Compound & Case & Theory & Average hafnium bond length within a domain [Å] & avg. Hf bond length, DW region [Å] & Average Hf bond length in the activated state for wall propagation [Å] \\
\hline
180° polarization domain wall on the (100) plane of orthorhombic HfO₂ (space group No. 29, Pca2_1) & tetragonal mode keeps its sign, polar-layer registry maintained, lattice strain of +1.5% in a and 0% in b, normal to the polar direction & r2SCAN+rVV10 & 2.151 & 2.147 & 2.159 \\